Simulation summary

## Ba-Mg-Ag-Al compound BaMgAgAl$_2$ (Imm2)
r2SCAN results
mean Bader basin volume (Ba): 27.9 Å³
mean Bader basin volume (Mg): 8.6 Å³
mean Bader basin volume (Ag): 34.0 Å³
mean Bader basin volume (Al): 27.4 Å³

## Hf3Nb2Sn3 (P63/mcm)
r2SCAN results
states at Fermi level with spin-orbit coupling: 0.68 per eV per atom